Computed values

compound & case & theory & result \\
\hline
B20 RuSi & molybdenum at an interstitial site & DFT (r2SCAN) & nearest-neighbour Mo–Si distance, charge state +3 2.26 Å; nearest-neighbour Mo–Si distance, charge state +2 2.26 Å \\
Si & molybdenum at an interstitial site & DD-RSH-CAM & nearest-neighbour Mo–Si distance, charge state +1 2.40 Å; nearest-neighbour Mo–Si distance, charge state 0 2.40 Å \\